Cu1 F5 Rb2 (P4/mmm), Cl_F (5-fold site), 1/20 substitution by HSE06 => cell parameter a 6.165 Å, c lattice constant 4.108 Å, ⟨d_NN⟩ at the dopant site 2.353 Å, relative variation of the volume per atom 3.046 %
Ga2 O4 V1 (Imma), Nb_V, 1/4 substitution by r2SCAN => cell parameter a 5.718 Å, b-axis lattice constant 6.100 Å, c lattice constant 8.521 Å, average nearest-neighbor distance at the 6-coordinate dopant site 2.168 Å, relative variation of the volume per atom 1.954 %
metacinnabar (mercury sulfide), Zr_Hg, x_Zr = 6.25% by r2SCAN => cell parameter a 5.982 Å, average nearest-neighbor distance at the 4-coordinate dopant site 2.440 Å, relative variation of the volume per atom 2.230 %
Hf3 S2 Se8 Ti2 (P3m1) by r2SCAN+D3(BJ) => cell parameter a 3.651 Å, c lattice constant 30.33 Å
molybdenum borocarbide (Cmcm), P_C, 1/8 substitution by r2SCAN => cell parameter a 3.142 Å, b-axis lattice constant 17.50 Å, c lattice constant 3.100 Å, average nearest-neighbor distance at the 6-coordinate dopant site 2.368 Å, relative variation of the volume per atom 3.085 %
Ca2ZnSn (P4/mmm) by r2SCAN => cell parameter a 5.246 Å, c lattice constant 3.846 Å
O8 Sc1 Ta2 Y1 (P2) by r2SCAN => cell parameter a 4.973 Å, b-axis lattice constant 5.685 Å, c lattice constant 5.201 Å
Ge1 Pt8 (I4/mmm) by r2SCAN => cell parameter a 8.290 Å, c lattice constant 3.982 Å, crystallographic density D_x 19.82 g/cm³, avg. NN distance r_NN 2.725 Å, minimum distance between any two atoms 2.717 Å